{"formula": "GaAu3", "sg": "Immm, #71", "xc": "r²SCAN", "mean atomic volume [Å³/atom]": 17.3}
{"formula": "Ga2SiO5", "sg": "Pnma, #62", "xc": "GGA-PBEsol", "direction-averaged hole mass mh (harmonic mean) [m_e]": 2.990}